bare monoclinic HfO2(-111), reaction Hf(NEtMe)4 → Hf(NEtMe)3* + NEtMe* (dissociative adsorption), 1.31 nm² cell by rev-vdW-DF2//r²SCAN+rVV10 (remark: not checked against measurements; a more strongly bound state lies off this path) → reactant adsorption energy (negative if bound) -2.86 eV
InGaZnO4 (space group P2/m), vacancy of Ga, Ga and Zn ordered in rows, charge -2, spin 1/2, about Cs symmetry, nucleus: Zn with 4 O at 1.95 to 2.01 Å, 1.97 Å from the atom with the most spin, mean of 2 alike by PBEsol on HSE06 geometries (remark: this charge is never the stable one; a lower, rearranged state exists; the state is in doubt) → integrated spin magnetization in the atom's Voronoi volume 0.017 electrons
dissociation step *Al(CH3)Cl → *AlCl + *CH3 on the (321) facet of Mo by harmonic transition-state theory on RPBE//rev-vdW-DF2 → lg(k_fwd/s⁻¹) at 200 °C 10.4, lg(k_fwd/s⁻¹) at 300 °C 10.8, lg(k_fwd/s⁻¹) at 400 °C 11.0, common logarithm of the rate constant of the back reaction in s⁻¹ per site, at 300 °C and unit coverages 4.0
wurtzite AlN co-doped with In (4.17% of cation sites) and Lu (4.17% of cation sites), σ = 0, single SQS configuration, Al44In2Lu2N48 by PBEsol (remark: the same calculation in r2SCAN+rVV10 missed its lab check) → thickness coupling coefficient kt² 8.1 %
dissociation of adsorbed Ti(C2H4)F3 into adsorbed TiF3 and C2H4 on the Al-terminated Al3Ti(110) surface by harmonic transition-state theory on rev-vdW-DF2 (remark: this method missed its lab check on barriers) → lg(k_fwd/s⁻¹) at 200 °C 4.5, lg(k_fwd/s⁻¹) at 300 °C 6.0, lg(k_fwd/s⁻¹) at 400 °C 7.1, common logarithm of the rate constant of the back reaction in s⁻¹ per site, at 300 °C and unit coverages 11.8
a free-standing (111) film of 4 cation layers cut from polar orthorhombic (Pca21) ZrO2, polar axis c, with 4 H2O taken up on each face and 1 × (H⁺ taken off on the positive face and H⁺ added on the negative face) per 46 Å² cell by r²SCAN+rVV10 (remark: not checked against measurements) → cation layer 1–2 spacing (numbering from the +P face) 2.949 angstrom, cation layer 2–3 spacing (numbering from the +P face) 2.956 angstrom, cation layer 3–4 spacing (numbering from the +P face) 2.955 angstrom
single oxygen vacancy with an added NH unit near the amorphous HfO2/amorphous InGaZn4O7 heterointerface, a-HfO2 side of interface 1, d = 0.2 Å by HISS (remark: one site in one model; includes a wider rearrangement of the stack; the passivant doesn't stay bonded at the defect; not checked against measurements) → E_B vs. free NH radical, positive if bound, constant charge +1 3.38 eV
amorphous Al2O3 surface with OH at an areal density of 7.2 nm⁻², N atom (in C8H25MoN4; bonded to 2 C and Mo; accepting an H bond from O) of reacted Mo(NMe2)4 (turned into C8H25MoN4 (with H from the slab, on O)), adsorbed at a surface density of 0.90 × 10¹⁴ per cm² by r²SCAN ΔSCF on r²SCAN+rVV10 geometries (remark: not checked against measurements; one small patch, and a learned potential made the glass; the surface is metastable, as it has a lower form; other products may be lower) → core-level N 1s binding-energy shift (relative to N bonded to 2 C and Mo in gaseous Mo(NMe2)4) 0.44 eV, initial-state part of the N 1s shift (relative to N bonded to 2 C and Mo in gaseous Mo(NMe2)4) 1.23 eV, final-state (screening) part of the N 1s shift (relative to N bonded to 2 C and Mo in gaseous Mo(NMe2)4) -0.79 eV
rhodium metal (space group Fm-3m, No. 225), pure shear stress on the (110) plane in the [001] direction by PBEsol (remark: past the first instability in r2SCAN) → Cauchy shear stress at 14% shear strain 26.1 GPa, Cauchy shear stress at 17.5% shear strain 30.2 GPa, Cauchy shear stress at 21% shear strain 33.2 GPa, Cauchy shear stress at 24.5% shear strain 35.2 GPa, Cauchy shear stress at 28% shear strain 36.1 GPa, Cauchy shear stress at 29.8% shear strain 36.0 GPa
free-standing (110) film of 3 cation layers cut from zinc blende (F-43m) ZnO, indices in the a, b, c = 4.5, 4.5, 4.5 Å setting, adsorbate-free by r²SCAN+rVV10 (remark: not checked against measurements) → cation sublattice layer spacing L1–L2 (L1 at the surface, both faces averaged) 1.420 angstrom
gas-phase reaction C6H5NH2 + Si(OCH3)(OSiH3)3 → CH3OH + Si(OSiH3)3(NHC6H5), second reactant: a molecular model of a methoxy group; surface modeled: silica by PW6B95-D3(BJ)//ωB97X-D3(BJ) (remark: not checked against measurements) → enthalpy change of the reaction at 298 K 36.5 kJ mol⁻¹
non-polar orthorhombic (Pbcn) HfO2 with Ca on 3.12% of the cation sites and compensating vacancies on 1.56% of the O sites, clamped to the polar phase's (001) plane at -3% biaxial strain, in its own lowest orientation, one quasi-random Hf31CaO63 cell by HSE06 on r²SCAN+rVV10 geometries (remark: not checked against measurements) → calculated E_g (counting any defect levels) 5.19 eV
gas-phase dissociative ionization e⁻ + SiH2Et2 → SiHEt2 + H⁺ + 2 e⁻ by PBE0-D3(BJ)//ωB97X-D3(BJ) (remark: not checked against measurements) → thermodynamic threshold (T = 0 K) 17.39 eV
amorphous indium gallium zinc oxide with an atomic ratio of In:Ga:Zn = 3:1:2, Zn atom (bonded to 3 O; to 4 O without the defect; 1.83 Å from the defect) at an O vacancy (charge 0; the missing O was bonded to 1 In, 1 Ga and 2 Zn; nearest metals Ga at 1.7 Å, Zn at 1.8 Å, Zn at 1.9 Å, In at 2.6 Å and Ga at 3.3 Å) by r2SCAN (remark: such values missed their lab check; a learned potential made the glass) → nuclear quadrupole coupling constant C_Q of ⁶⁷Zn -18.0 MHz, asymmetry parameter η of the electric field gradient tensor 0.32
platinum (space group Fm-3m, No. 225), free-standing 0.44 nm diameter [111] nanowire, 7-atom repeat unit by PBEsol → fraction of bulk bonds broken in the ideal cut (bond cutoff 3.32 Å) 57 %, ratio of undercoordinated to total atoms N_uc/N_tot for the ideal bulk truncation 100 %
interstitial H in amorphous In-Ga-Zn oxide (In:Ga:Zn = 1:1:4), 156-atom sample no. 3 by HSE06 (relaxed in HSE06) + transition-state theory with r²SCAN prefactors (remark: a learned potential made the glass; the activation energy is too high, to judge by measurements) → log10 of the defect diffusivity in cm²/s, charge +1, 100 °C -16.2, log10 of the defect diffusivity in cm²/s, charge +1, 200 °C -13.2, log10 of the defect diffusivity in cm²/s, charge +1, 300 °C -11.2, log10 of the defect diffusivity in cm²/s, charge +1, 400 °C -9.8
polar orthorhombic (Pca21) ZrO2 with Ce on 6.25% of the cation sites, (001) epitaxial film, -2% biaxial strain, alloy modeled by one Zr30Ce2O64 SQS by HSE06 on r²SCAN+rVV10 geometries (remark: not checked against measurements) → calculated E_g (counting any defect levels) 4.11 eV
pair of neutral Sc and Cr atoms in vacuum, lowest state found, E(AB) − E(A) − E(B) by scalar-relativistic ωB97M-V (remark: not checked against measurements) → interatomic potential energy U(r) at r = 1.1 Å 37.68 eV, interatomic potential energy U(r) at r = 1.2 Å 22.75 eV, interatomic potential energy U(r) at r = 1.3 Å 13.48 eV, interatomic potential energy U(r) at r = 1.4 Å 7.643 eV, interatomic potential energy U(r) at r = 1.5 Å 4.206 eV, interatomic potential energy U(r) at r = 1.6 Å 2.344 eV
Hhfac adsorbed on Cu(111), Hhfac: hexafluoroacetylacetone (enol) by rev-vdW-DF2 → change in zero-point vibrational energy (ZPVE) upon adsorption 0.01 eV, net atoms-in-molecules (AIM) charge of the adsorbate -0.11 e, adsorption-induced work function shift Δφ for a surface area of 1.41 nm² per adsorbate -0.07 eV, largest harmonic frequency of the adsorbed species 3151 cm^-1
substitutional Sb on the In site in freestanding InSe monolayer by HSE06 (remark: such sites, shapes and spins missed their lab check) → total spin moment, charge state 0 0.0 μB, Sb–Se bond length to the nearest neighbor (q = 0) 2.60 angstrom, Sb Bader charge, charge state 0 0.58 e, total spin moment, charge state -1 1 μB, Sb–Se bond length to the nearest neighbor (q = -1) 2.62 angstrom, Sb Bader charge, charge state -1 0.28 e
gaseous Si(CF3)Cl2, name: dichloro(trifluoromethyl)silicon by PBE0-D3(BJ)//ωB97X-D3(BJ) (remark: not checked against measurements) → vertical ionization potential 9.42 eV, IE_ad 8.28 eV, vertical electron affinity (VEA) 1.99 eV, VDE of the anion 3.66 eV
isolated Mo adatom on Fe(110) by RPBE (remark: functionals disagree on its spin) → nearest-neighbor Fe distance at the lowest-energy site 2.24 angstrom, height above the topmost atom of the clean surface at the most stable adsorption site 1.61 angstrom, Bader charge in the most favourable adsorption site 0.17 e, adatom local spin magnetic moment, magnitude, by Hirshfeld analysis at the energetically most favourable site 1.54 μB
gaseous ZnCl2(PMe3), name: dichloro(trimethylphosphine)zinc by binary-encounter-Bethe (BEB) theory on Hartree-Fock orbitals with an ωB97M-V threshold (remark: not checked against measurements) → electron-impact ionisation rate coefficient for Maxwellian electrons at kT = 2 eV 4.5e-16 m³/s, electron-impact ionisation rate coefficient for Maxwellian electrons at kT = 3 eV 3.8e-15 m³/s, electron-impact ionisation rate coefficient for Maxwellian electrons at kT = 5 eV 2.6e-14 m³/s, electron-impact ionisation rate coefficient for Maxwellian electrons at kT = 10 eV 1.4e-13 m³/s
gas-phase AlF3 + BCl3 ligand-exchange product complex before dissociation into AlClF2 and BCl2F, spin singlet by r²SCAN-D4//ωB97X-D3(BJ) (remark: not checked against measurements) → enthalpy at 298 K with respect to the infinitely separated reactants -118.1 kJ mol⁻¹
gaseous Pb(OH)2, name: dihydroxolead by ωB97M-V//ωB97X-D3(BJ) (remark: not checked against measurements) → vertical ionization potential 10.01 eV, IE_ad 9.51 eV, vertical electron affinity (VEA) 0.47 eV, EA_adiab 0.73 eV, VDE of the anion 1.01 eV
N on O's site in a stack of monoclinic ZrO2(010) between TiN(001) electrodes with 5.5 more O per nm², 0.7 Å from the electrode's outer plane at interface 1, at a site bonded to 1 Ti + 2 Zr, 9.2×10¹³ per cm² by HSE06 (remark: one site in one model; the defect moves or rebonds away from this site; includes another atom's leaving its site) → electron transfer to the electrode from the defect (QTAIM/Bader), number of electrons 0.14, Q_Bader(N) -1.00 e
gallium-doped wurtzite Al0.75Sc0.25N (8.33% of cation sites), (0001) epitaxial film, +3% biaxial strain, alloy modeled by one Al32Sc12Ga4N48 SQS by r2SCAN (remark: not checked against measurements) → static k value perpendicular to the c-axis at fixed strain 9.81, static dielectric constant along c at fixed strain 14.12
w-indium(III) nitride, C atom occupying an In lattice site, μ_i = μ_i(pure element) for every species by r²SCAN with HSE06 band edges (remark: an unsure finite-size correction; not checked against measurements) → formation energy (E_F = E_g/2) 2.90 eV, equilibrium charge state for a mid-gap Fermi level 1 e
clean NiSi(010) slab (Miller indices referred to the Pnma cell with b shortest), Ge atom (bonded to 3 H, and to 2 Ni of the surface) of intact adsorbed GeH4, adsorbed at a surface density of 0.89 × 10¹⁴ per cm² by PBEsol ΔSCF on r²SCAN+rVV10 geometries (remark: its lab check passed, but had no case like this; the thin slab distorts; the surface is metastable, as it has a lower form; partly dissociated, with a bond stretched by over 18%; a 3p hole stands in for the 3d one; at best metastable, as a reacted form is lower) → germanium 3d5/2 electron binding energy below the Fermi level after calibration against a single experimental peak 29.90 eV
otherwise clean GaN(10-10), loss peak (mostly the N-H stretch of NH bonded to three Ga) in the infrared difference spectrum (after less before, reacting groups only, field normal to the surface, 20 cm-1 line width) of the step H* + H* → H2(g) (at two bonded surface atoms (Ga-H and N-H)), 1.3 nm² supercell by r²SCAN+rVV10 (remark: not checked against measurements; the product may have lower forms) → magnitude of the negative IR difference peak per cell, as the intensity of one line of equal height 2.7 km/mol
one B atom filling a single Co vacancy 2.1 Å beneath the Al/Co-terminated (110) facet of CoAl, B displaced from the lattice site after relaxation by r²SCAN+rVV10 on rescaled rev-vdW-DF2 geometries (remark: the same calculation in rev-vdW-DF2 missed its lab check on pure metals; the slab may have a lower magnetic state; reference state: run without spin, though it may be magnetic) → segregation energy E_seg with respect to the same type of site at a depth of 4.1 Å (negative if this site is favoured) -1.18 eV
substitutional defect C_S in an unsupported 1T-HfS2 sheet one monolayer thick by HSE06 (remark: the same atoms are lower as another defect; not checked against measurements) → formation energy when neutral (from graphite and α-S) 5.33 eV